Simulation summary

PBEsol run on rhombohedral CsInBr2 (R-3m) finished: K0 = 17 GPa
PET-OMat-S (machine-learned potential) run on orthorhombic In3Al2As4Sb (Imm2) finished: K0 = 52 GPa
GFN1-xTB (tight binding) run on trigonal NbTi5C6 (P-3m1) finished: K0 = 268 GPa
HSE06 run on tetragonal LiCuH (P4/mmm) finished: K0 = 60 GPa
PBEsol run on orthorhombic Nb5Zn (Cmmm) finished: K0 = 174 GPa
rVV10 run on trigonal ZrPtS3Te (P3m1) finished: K0 = 40 GPa
MACE-MPA-0 (machine-learned potential) run on orthorhombic Nb5Mn (Cmmm) finished: K0 = 171 GPa
r²SCAN run on MgY2In (Fm-3m) finished: K0 = 56 GPa